SiH2(NEt2)2 adsorbed on bare GaN(10-10), intact molecule, surface coverage 0.55 nm^-2 by r2SCAN+rVV10 (remark: partly dissociated, with a bond stretched by over 18%) -> length of the shortest adsorbate-to-surface N-Ga bond 1.96 angstrom, length of the shortest adsorbate-to-surface Si-N bond 1.76 angstrom, largest Si-N bond length change upon adsorption 0.426 angstrom, largest C-N bond length change upon adsorption 0.041 angstrom, largest Si-H bond length change upon adsorption -0.013 angstrom